First-principles data

Compound & Symmetry & System & Method & Remark & Result \\
\hline
orthorhombic Ni4Sc3Ge2Si2 & No. 71 & - & r²SCAN, at 300 K with vibrations & - & equilibrium volume at 300 K (r2SCAN + phonons) 14.60 Å³/atom \\
monoclinic Ag2AsSe3 & No. 14 & - & r²SCAN+rVV10 & - & shear modulus 12 GPa; modulus of elasticity in tension 24 GPa \\
rhombohedral Zr4AsTe5 & No. 166 & - & r²SCAN & - & shear modulus 18 GPa; modulus of elasticity in tension 44 GPa \\
orthorhombic GaMg2AsN4 & No. 31 & temperature: 300 & Boltzmann equation in PET-MAD, on a structure that the potential relaxed and DFT didn't & - & average lattice thermal conductivity at 300 K from the Boltzmann transport equation with a machine-learned potential 60.23 W/mK; largest eigenvalue of the κ_l tensor at 300 K (MLIP + BTE) 67.00 W/mK; smallest principal value of the MLIP-based BTE lattice thermal conductivity tensor at 300 K 47.36 W/mK; max-to-min anisotropy ratio of the phonon thermal conductivity at 300 K from BTE calculations with a machine-learned force field 1.41; average isotopically pure lattice thermal conductivity at 300 K (BTE, machine-learning potential) 62.24 W/mK; mean relative phonon linewidth at 300 K (BTE, machine-learning potential) 0.51 % \\
Ag2S & Cmcm & - & HSEsol & - & total magnetic moment per atom 0.00 μB per atom \\
orthorhombic CuZr2Ge4 & No. 63 & - & r²SCAN & - & mean atomic volume 17.2 Å³/atom \\
triclinic Al3Ca2O6F (1-10) & No. 2 & - & r²SCAN+rVV10 & - & specific surface energy 1.01 J m⁻² \\
monoclinic ZnMg2Te3 & No. 9 & gap: own, wavelength: 589, thickness: 500 & r²SCAN with independent particles and HSE06's gap, at long wavelengths & - & static refractive index in the independent-particle approximation 2.41; static birefringence Δn (IPA) 0.006 \\
tetragonal Ga2GeS & No. 122 & - & HSEsol & - & total magnetic moment per atom 0.00 μB per atom \\
cubic BAs & F-43m & gap: HSE06, wavelength: 193, period: 100, width: 30, height: 150 & an index that was given by hand & with an index that was given by hand & extinction ratio of the wire grid at 193 nm 27.4 dB; 193 nm transmittance as a wire-grid polarizer 48 %; n (film, λ = 193 nm) 2.78; k_film(193 nm) 3.96 \\
tetragonal VTaSr2O6 & No. 87 & - & Boltzmann equation in the hybrid HSE06 & - & wave-like tunneling fraction of κ_L at 300 K from the Boltzmann transport equation with HSE06 11.07 %; average frequency-normalised phonon broadening at 300 K at the HSE06 level 2.8 % \\
YNiC2 & Amm2 & - & r²SCAN & - & ρ_calc 5.88 g/cm³; energy above the convex hull of competing phases -66 meV/atom; cohesive energy per atom 6.43 eV per atom; electronic DOS g(E_F) 0.27 per eV per atom \\